Calculated properties

DFT (r2SCAN) predicts that Be on C's site next to interstitial H in C in Fd-3m (charge -1, Cs symmetry, atom: the defect's H, with 1 C and 1 Be as neighbours) has a bond angle C-H-Be of 106 degrees.